Calculated properties

ScGaAlBP4 (No. 6), superlattice with a 1 + 1 repeat by LDA (VWN) → calculated E_g 0.7 eV
PdCl2 (No. 15) by GW (G0W0@PBE) → calculated E_g 2.1 eV